First-principles data

## MgCp2 adsorbed on bare NiAl(110), coverage 1.08 per nm², intact
r²SCAN+rVV10 results
remark: partly dissociated, with a bond stretched by over 18%
minimum Mg-Al distance between adsorbate Mg and surface Al: 2.93 Å
minimum Mg-Ni distance between adsorbate Mg and surface Ni: 2.65 Å
minimum C-Ni distance between adsorbate C and surface Ni: 2.13 Å
maximum change in Mg–C bond length upon adsorption: 2.239 Å
largest change in C-C bond length on adsorption: 0.037 Å

## amorphous mixed oxide of indium, gallium and zinc in the atomic proportions 1:2:1, In atom (neighbours O at 2.05, 2.14, 2.16, 2.16 and 2.26 Å; nearest metal Ga at 2.97 Å; 2.91 Å from the defect) at interstitial H (charge 0; as H on metal; nearest metals Ga at 1.7 Å, Ga at 2.7 Å, In at 2.9 Å, Ga at 3.0 Å and Ga at 3.1 Å)
HSE06 on r²SCAN geometries results
remark: a learned potential made the glass; this method's Ga and In couplings were 30 to 70% too small in two measured radicals; the isotropic part lacks core polarization; this form is never the stable one in HSE06
Fermi contact term for ¹¹⁵In: -23.3 MHz
¹¹⁵In A-tensor principal value (smallest by absolute value): -22.7 MHz
second-strongest principal hyperfine coupling to the indium-115 nucleus: -23.5 MHz
¹¹⁵In A-tensor principal value (largest by absolute value): -23.8 MHz